Compound  Space group  Case  Functional  Remark  Formation energy with Fermi level in mid gap [eV]  Most stable charge with Fermi level in mid gap [e]
As2Se3  C2/m  point defect Li_i, using elemental reference phases for the atomic chemical potentials  rev-vdW-DF2 with HSE06 band edges  a lower state may be missing; not checked against measurements  -1.60  1